Calculated properties

- the reaction HCl* → Cl* + H* on Mo(110) precovered with 5.3 C per nm², 1.12 nm² cell: harmonic transition-state theory on rev-vdW-DF2 (remark: this method missed its lab check on clean surfaces' barriers; the surface itself rearranges; the layer rearranges into a lower form than its reference; the layer has a lower arrangement that the search missed; the saddle is mainly another motion than the bond's breaking) log10 of the reverse rate constant in s⁻¹ at 300 °C, per site at unit coverages -8.2